Calculated properties

Experimentally, unstrained KLaSiS4 (monoclinic) has a density of 3.127 g/cm³ (single crystal, from X-ray cell). At the r2SCAN meta-GGA level, KLaSiS₄ (P2₁/m) ((001) in-plane biaxial strain of -1.2%) shows a lattice constant a of 6.532 Å, a lattice constant b of 6.538 Å, a lattice constant c of 8.783 Å, a density of 3.098 g/cm³, a mean distance to the nearest neighbour of 2.387 Å and a shortest distance from Si to its first shell of neighbours of 2.094 Å.